hybrid DFT (HSE06) predicts that hafnium silicate in #216 (-2.4% uniaxial deformation along [110]) has a calculated smallest direct gap of 6.231 eV.

DFT (r2SCAN) gives Ba2Pd4AuP3 in #115 a calculated band gap of 0.00 eV.

DFT (PBEsol) gives Cs2Rb2HgSb2 in #166 ((0001) biaxial strain, ε = +1%) a volume of 51.4 Å³/atom.

optPBE-vdW predicts that Cr3Ti4 in #139 (remark: doubtful: it includes the strain energy of another functional's geometry) has a formation energy of 0.06 eV/atom.

DFT (r2SCAN) gives FeRh3Ni3 in #107 a magnetic moment of 1.13 μB/atom.

SevenNet-0 (machine-learned potential) predicts that In5Ga3P4As4 in Cm (+1% biaxial strain in the (010) plane) has a volume of 25.8 Å³/atom.

WC gives lanthanum lutetium oxide in #74 an electron effective mass of 0.76 m_e.

DFT (r2SCAN) gives MnPt6Ni in #123 a calculated band gap of 0.00 eV.

vdW-DF3-opt1 gives Hf2N2Se in #71 a volume of 17.3 Å³/atom.

rev-vdW-DF2 predicts that ordered Mo0.75W0.25Te2 in #44 (-0.8% uniaxial deformation along [100]) has a calculated band gap of 0.73 eV.

DFT (r2SCAN) gives Cu2HfP2 in #164 (-1.5% biaxial (0001) strain at constant perpendicular cell length) a lowest optical phonon at the zone centre (negative if imaginary) of 118.9 cm⁻¹.

MACE-MPA-0 (machine-learned potential) predicts that Na2CoSnSe4 in #82 (remark: doubtful: it relaxed to a cell whose proportions differ from the given one's by over 8%) has a formation energy of -0.58 eV/atom.